With r2SCAN meta-GGA, we obtain for C49 hafnium digermanide a calculated density of 10.07 g/cm3, an E_compound − E_competing phases of -20 meV/atom, an atomisation energy per atom of 5.19 eV atom⁻¹ and a total density of states (TDOS) at E_F of 0.26 per eV per atom.
With r2SCAN meta-GGA, we obtain for TlSb2 (space group Imma) a calculated density of 7.80 g/cm3, an atomisation energy per atom of 2.29 eV atom⁻¹ and a total density of states (TDOS) at E_F of 0.513 per eV per atom.